First-principles data

Formula & Space group & Method & Computed E_gap [eV] \\
\hline
tetragonal Mg2SeS & No. 123 & DFT-HSE06 & 3.10 \\